r2SCAN, from the optical spectrum predicts that monoclinic Sc$_{2}$Ti$_{2}$N$_{3}$ (C2/m) has a plasma frequency of the Drude term of 2.65 eV. r2SCAN, from the optical spectrum gives cubic CaMgAu$_{4}$ (F-43m) a plasma frequency of the Drude term of 5.30 eV. r2SCAN, from the optical spectrum predicts that tetragonal Mg$_{5}$Tl$_{2}$Ga (I4/mcm) has a plasma frequency of the Drude term of 5.41 eV. r2SCAN, from the optical spectrum gives rhombohedral ZnSc$_{8}$Hf$_{3}$Zr$_{4}$N$_{16}$ (R-3m) a plasma frequency of the Drude term of 4.68 eV. r2SCAN+rVV10, from the optical spectrum predicts that trigonal La$_{2}$MgNS$_{2}$ (P-3m1) has a plasma frequency of the Drude term of 3.06 eV. r2SCAN, from the optical spectrum predicts that orthorhombic Re$_{8}$RuOs (Amm2) (wavelength: 633, thickness: 10) has a plasma frequency of the Drude term of 5.89 eV. r2SCAN, from the optical spectrum gives cubic LiSc$_{3}$O$_{3}$N (Pm-3m) a plasma frequency of the Drude term of 4.44 eV. r2SCAN, from the optical spectrum predicts that TaW3O9F3 (R32) has a plasma frequency of the Drude term of 3.51 eV.